Simulation summary

We ran r2SCAN on Zn at the Al position (ZnAl) (next to 2 Al, 3 Mg and 6 Zr) in hexagonal MgZrAl in P-62m (1-in-9 replacement) and found that its density of states within about 0.4 eV of the Fermi level is 0.531 states/eV per atom.
When orthorhombic Pb8SeS5Te2 in Fmm2 is calculated with r2SCAN (remark: doubtful: the cell's symmetry or starting geometry may have kept it from a lower structure), the energy of mixing from Pb4Se3Te and Pb4S3Te in the Fmmm structure is 4.086 meV/atom.